Simulation summary

With r2SCAN meta-GGA, we obtain for tetragonal Li₃Ti₅Co₃Ni₂Ge₅ (I4̄m2) a density of 6.50 g/cm3, a formation energy with respect to competing phases of 10 meV atom⁻¹ and an atomization energy per atom of 4.52 eV atom⁻¹.
With r2SCAN meta-GGA, we obtain for triclinic CuBeSi₃As₅ (P1) a calculated minimum direct energy gap of 1.36 eV.
With r2SCAN meta-GGA, we obtain for orthorhombic MgTi₂N₃ (Immm) a ΔH_f of -1.71 eV atom⁻¹.
With r2SCAN+rVV10, we obtain for rhombohedral Ba₂PI (R3̄m) a shear modulus of elasticity of 16 GPa and an elastic modulus of 42 GPa.
Calculations on trigonal Li₅MgHf₁₈N₂₄ (P3̄m1) (wavelength: 633, thickness: 10) with PBEsol, for the best-conducting or the mean polarisation yield a lowest plasmon energy (best-conducting or mean polarization) of 1.82 eV.
With r2SCAN meta-GGA, we obtain for the (001) facet of monoclinic Zr₂V₂C₃ (C2/m) a γ_surf of 2.38 J/m^2.
With r2SCAN meta-GGA, we obtain for cubic TiTa₃Re₂C (Fd3̄m) a magnetic moment per atom of 0.00 μB per atom.
With r2SCAN+rVV10, we obtain for NiPdS3 (P-1) a magnetic moment per atom of 0.00 μB per atom.
With r2SCAN+rVV10, we obtain for trigonal InGaSiSe₂ (P3m1) a magnetic moment per atom of 0.00 μB per atom.
Calculations on rhombohedral NiMn(BO₃)₂ (R3̄) (temperature: 300) with r2SCAN+U yield a 4-phonon to total scattering rate ratio τ_4ph⁻¹/τ_tot⁻¹ for heat-carrying modes (phonon BTE, r2SCAN+U, 300 K) of 3.6 % and a thermal-conductivity-weighted median phonon mean free path Λ_50 at room temperature (Boltzmann transport, r2SCAN with Hubbard U) of 62.0 nm.
Calculations on cubic Pt₇Ga (Fm3̄m) with r2SCAN meta-GGA yield a density of 19.67 g/cm3, a formation energy with respect to competing phases of 14 meV atom⁻¹, an atomization energy per atom of 5.55 eV atom⁻¹ and a Fermi-level density of states of 1.25 per eV per atom.
With r2SCAN meta-GGA, we obtain for CaGa4As4 (P-3m1) a density of 4.98 g/cm3, a formation energy with respect to competing phases of 28 meV atom⁻¹ and an atomization energy per atom of 3.37 eV atom⁻¹.
With r2SCAN+rVV10, we obtain for monoclinic AgAuSiSe₃ (Cc) (temperature: 300) a highest principal lattice thermal conductivity (LTC) at room temperature from an r2SCAN phonon BTE calculation of 0.93 W/(m K), an isotopically pure average lattice thermal conductivity at room temperature (r2SCAN, BTE) of 0.69 W/(m K), a relative weight of four-phonon processes in the scattering of heat-conducting phonons at room temperature (r2SCAN Boltzmann transport) of 16.1 %, a mean free path above which phonons carry half of the heat at room temperature (Boltzmann transport, r²SCAN) of 24.9 nm, a κ_ph,a (300 K, r2SCAN BTE) of 0.44 W/(m K) and a b-axis lattice thermal conductivity at room temperature from the Boltzmann transport equation with r2SCAN of 0.68 W/(m K).
Calculations on trigonal TlF (P3̄m1) with HSE06 hybrid DFT yield a calculated minimum direct energy gap of 4.17 eV.
With r2SCAN meta-GGA, we obtain for KBa3Bi2In2O12 (R-3m) (remark: the magnetic order is undecided) a max. atomic moment of 0.30 Bohr magnetons, a J_s of 0.04 T, a magnitude of the spin polarization at the Fermi level of 91 % and an energy of the lowest non-ferromagnetic order relative to the ferromagnetic state of 0.0 meV per magnetic atom.
With r2SCAN+rVV10, we obtain for rhombohedral Mg₃VS₄ (R3̄m) a density of 3.07 g/cm3, a formation energy with respect to competing phases of 34 meV atom⁻¹ and an atomization energy per atom of 4.41 eV atom⁻¹.